Simulation summary

[r2SCAN] tetragonal Y2CoRh (P4/mmm, #123): interband part of Im ε(ω) at a photon energy of 3 eV = 12, interband part of Im ε(ω) at a photon energy of 5 eV = 8.4
[r2SCAN] Y8AsP3S4 (R-3m): interband part of Im ε(ω) at a photon energy of 0.5 eV = 3.6, interband part of Im ε(ω) at a photon energy of 0.75 eV = 3.1, interband part of Im ε(ω) at a photon energy of 1 eV = 1.9, interband part of Im ε(ω) at a photon energy of 1.25 eV = 1.0, interband part of Im ε(ω) at a photon energy of 1.5 eV = 0.62, interband part of Im ε(ω) at a photon energy of 2 eV = 0.45
[r2SCAN] Co3Pt (Cmmm): interband part of Im ε(ω) at a photon energy of 3 eV = 16, interband part of Im ε(ω) at a photon energy of 5 eV = 6.1
[r2SCAN] orthorhombic Sr6Ag5 (Immm, #71): interband part of Im ε(ω) at a photon energy of 3 eV = 5.2, interband part of Im ε(ω) at a photon energy of 5 eV = 2.9
[r2SCAN] monoclinic Ca2Ru2Ge2C (C2/m, #12): interband part of Im ε(ω) at a photon energy of 3 eV = 12, interband part of Im ε(ω) at a photon energy of 5 eV = 6.4
[r2SCAN] tetragonal Sc5P4Se (I4/m, #87): interband part of Im ε(ω) at a photon energy of 3 eV = 11, interband part of Im ε(ω) at a photon energy of 5 eV = 9.5
[r2SCAN] trigonal Ir2Cu (P-3m1, #164): interband part of Im ε(ω) at a photon energy of 0.5 eV = 81, interband part of Im ε(ω) at a photon energy of 0.75 eV = 75, interband part of Im ε(ω) at a photon energy of 1 eV = 77, interband part of Im ε(ω) at a photon energy of 1.25 eV = 59, interband part of Im ε(ω) at a photon energy of 1.5 eV = 44, interband part of Im ε(ω) at a photon energy of 2 eV = 24
[r2SCAN] orthorhombic CeNiSn (Pnma, #62): interband part of Im ε(ω) at a photon energy of 3 eV = 14, interband part of Im ε(ω) at a photon energy of 5 eV = 8.8
[r2SCAN] tetragonal MgAl8 (I4/mmm, #139): interband part of Im ε(ω) at a photon energy of 0.5 eV = 138, interband part of Im ε(ω) at a photon energy of 0.75 eV = 90, interband part of Im ε(ω) at a photon energy of 1 eV = 48, interband part of Im ε(ω) at a photon energy of 1.25 eV = 30, interband part of Im ε(ω) at a photon energy of 1.5 eV = 31, interband part of Im ε(ω) at a photon energy of 2 eV = 28
[r2SCAN] tetragonal Rh2FeAl (P4/mmm, #123): interband part of Im ε(ω) at a photon energy of 0.5 eV = 48, interband part of Im ε(ω) at a photon energy of 0.75 eV = 39, interband part of Im ε(ω) at a photon energy of 1 eV = 23, interband part of Im ε(ω) at a photon energy of 1.25 eV = 25, interband part of Im ε(ω) at a photon energy of 1.5 eV = 28, interband part of Im ε(ω) at a photon energy of 2 eV = 29
[r2SCAN] tetragonal Sr2PdPtN (P4/mmm, #123): interband part of Im ε(ω) at a photon energy of 0.5 eV = 14, interband part of Im ε(ω) at a photon energy of 0.75 eV = 13, interband part of Im ε(ω) at a photon energy of 1 eV = 15, interband part of Im ε(ω) at a photon energy of 1.25 eV = 11, interband part of Im ε(ω) at a photon energy of 1.5 eV = 12, interband part of Im ε(ω) at a photon energy of 2 eV = 14
[r2SCAN] monoclinic Hf2V2C3 (C2/m, #12): interband part of Im ε(ω) at a photon energy of 3 eV = 12, interband part of Im ε(ω) at a photon energy of 5 eV = 11